Calculated properties

## hcp Au (space group P63/mmc, No. 194)
LDA results
elastic constant C33: 255.7 GPa
elastic constant C44: 27.69 GPa
Poisson's ratio (Hill average): 0.419
longitudinal speed of sound in a polycrystal: 3.321 km/s
transverse speed of sound in a polycrystal: 1.243 km/s
elastic Debye temperature: 163.7 K
expt.: Au (Fm-3m): longitudinal speed of sound 3240 m/s (293 K, hard drawn), transverse speed of sound 1200 m/s (293 K, hard-drawn); Au (fcc, Fm-3m): Poisson's ratio 0.425 (293 K), Debye temperature 170 K (298 K)

## orthorhombic MoPdPt (space group Cmmm, No. 65), 1/1 superlattice
SevenNet-l3i5 (machine-learned potential) results
shear modulus (Hill average): 59.15 GPa
Young's modulus (Hill average): 162.8 GPa
Poisson's ratio (Hill average): 0.376
longitudinal speed of sound in a polycrystal: 4.564 km/s
transverse speed of sound in a polycrystal: 2.036 km/s
elastic Debye temperature: 274.8 K

## rhombohedral Mo2Nb3TaTi (space group R-3m, No. 166), 2/2 superlattice
HSE06 results
volume: 16.9 Å³/atom

## monoclinic ordered TaAs0.5P0.5 (space group Cm, No. 8)
PET-MAD-S 1.6 (machine-learned potential) results
energy of formation: -0.83 eV/atom

## orthorhombic Cu2Sc (space group Imma, No. 74)
HSE06 results
density of states within about 0.4 eV of the Fermi level: 0.532 states/eV per atom

## FI2La, two-dimensional crystal
r2SCAN results
calculated smallest direct gap: 3.147 eV

## monoclinic AsBa2SbSn (space group P21/m, No. 11)
r2SCAN results
volume: 39.2 Å³/atom

## MgZnC (space group P4/nmm), 1 + 1 superlattice
TM results
energy of formation: 0.42 eV/atom